Pca2₁ Hf0.5Zr0.5O2 with 3.12% Ba on cation sites, compensated by vacancies on 1.56% of O sites, (111) film at +3% biaxial strain, one quasi-random Zr16Hf15BaO63 cell, uniform polarization reversal with the polar and spacer layers swapping roles; LDA (remark: not checked against measurements); total energy change on polarization reversal with the dopant configuration frozen 11.9 meV per formula unit; P_s along c (ΔP/2) 44.7 μC/cm²
the aqueous cleavage of the Zn-Te bond of Zn(OH)(H2O)2-TeH (a cluster model of ZnTe) by HF, 3 further explicit waters, etchant at 1 mol/L, a path on which the metal first binds the new group; LC-ωPBE-D3(BJ)/SMD//B3LYP-D4 (remark: this method missed its lab check; includes the metal's uptake of water; the metal may hold too few waters); ΔG_RC relative to isolated reactants (T = 25 °C) -34.9 kJ/mol; Gibbs energy of activation Δ‡G for TS1 measured from the isolated reactants (formation of the Zn-F bond, 25 °C) -2.0 kJ/mol; G_rel of the intermediate after coordination of a new non-water ligand to the metal and before bond cleavage (25 °C, reference: separated reactants) -33.8 kJ/mol; relative Gibbs energy of the post-reaction complex (25 °C, separated reactants as zero) 4.5 kJ/mol
ordered inverse spinel Zn2SnO4 (space group P4_122), Mo interstitial; DD-RSH-CAM (remark: a lower state may be missing; less sure for a partly filled d or f shell; an unsure finite-size correction; a charge may not be stable; the host's gap may be too wide; this method missed its lab check); transition level (6+/5+) above E_v 1.59 eV; transition level (6+/5+) below E_c 3.18 eV
pristine GaN (10-10) facet, O atom (bonded to O, and to Ga of the surface) of intact adsorbed O2, coverage 1.01 per nm²; HSE06 ΔSCF on r²SCAN+rVV10 geometries (remark: not checked against measurements; less sure, as electrons probably drifted into a level that the hole pulls down); O 1s core-level shift with respect to O bound to 2 H atoms in gaseous H2O -3.94 eV
organosilicate glass (SiCOH) with one methyl group to three Si (modelled as Si30C10O55H30), one HCl molecule, at one cell's bottleneck, centred 1.07 Å from the nearest atom of the undisturbed glass, closest contact H to O 1.76 Å, at the transition state; r²SCAN+rVV10 (remark: the glass is a bond-switching model; one of the path's saddles is unconfirmed, so the barrier may be too low; the top is approximate, as no saddle converged); highest harmonic eigenfrequency of the guest with the glass immobilised 2580 cm^-1; ω_harm of the guest (2nd highest mode, fixed host) 600 cm^-1; 3rd highest harmonic frequency of the guest (host atoms fixed) 440 cm^-1; rigid-host harmonic frequency ω of guest mode 4 (in descending order of frequency) 170 cm^-1; rigid-host harmonic frequency ω of guest mode 5 (in descending order of frequency) 70 cm^-1
BN (space group P63mc), wurtzite structure, in tension along [2-1-10], other stresses relaxed; r2SCAN; volumetric strain at a tensile strain of 1% 0.8 %; volumetric strain at a tensile strain of 2.5% 2.0 %; volumetric strain at a tensile strain of 5% 4.1 %; volumetric strain at a tensile strain of 7.5% 6.1 %; volumetric strain at a tensile strain of 10% 8.1 %; volumetric strain at a tensile strain of 12.5% 10.1 %
the reaction Mo(Cp)* + H* → Mo* + CpH* on Mo/N-terminated β-Mo2N(001); harmonic transition-state theory on rev-vdW-DF2 (remark: this method missed its lab check on barriers; only an estimate, as no saddle converged); log10 of the reverse rate constant in s⁻¹ at 300 °C, per site at unit coverages 5.6
Ni(tmeda)Cl2(ads) + AlI2(ads) → Ni(tmeda)Cl(ads) + AlClI2(ads) on NiAl(100) with Al termination, tmeda: tetramethylethylenediamine; harmonic transition-state theory on rev-vdW-DF2 (remark: this method missed its lab check on barriers; the barrier may be far too high, as the path may not begin at the reactant's lowest pose; only an estimate, as no saddle converged; further bonds break past the saddle); log10 of the reverse rate constant in s⁻¹ at 300 °C, per site at unit coverages 1.9
In on Ru's site in amorphous Ru50Ti50, mean over sites; PBEsol on r²SCAN geometries (remark: not checked against measurements; a learned potential made the glass); site-substitution energy against elemental bulk In and Ru 0.65 eV
Br-modified Mo(110) (1.2 Br nm⁻² added to the bare surface), recoil ejection of Br from the surface, kick along the outward normal to the Br atom, which has 3 Br-Mo bonds to the surface and is outermost, 0.84 nm² cell at 0 K; r²SCAN molecular dynamics (remark: this method missed its lab check on differences between elements' cohesive energies; from the kinematics of one elastic head-on hit from behind, so not a sputtering threshold); min. He ion impact energy for threshold recoil 23.3 eV; min. Ne ion impact energy for threshold recoil 6.57 eV; min. Ar ion impact energy for threshold recoil 4.76 eV; min. Kr ion impact energy for threshold recoil 4.23 eV; min. Xe ion impact energy for threshold recoil 4.50 eV; minimum incident electron energy to transfer the threshold recoil energy 136 keV
bilayer of HfSSe (Se-Hf-S from the bottom) on HfSSe (S-Hf-Se from the bottom) in AbC AcB stacking, sites lettered from the bottom, anions in capitals; HSE06 on r²SCAN+rVV10 geometries (remark: not checked against measurements); calculated band-gap energy 1.47 eV
Cl-for-Sc substitution at the Al3Sc(111)‖w-AlN(000-1) (N-terminated) coincidence interface, one solute atom per 1.16 nm², matched at 4:13 surface cells, rotated by 13.9°, AlN strained by 3.2% and 3.2%; r2SCAN (remark: not checked against measurements; an idealized interface, with no sites tried inside the AlN; the solute relaxes over 1 Å off that site); ΔE_seg for the lowest-energy segregation site, bulk Al3Sc substitutional reference (negative = attractive) -3.06 eV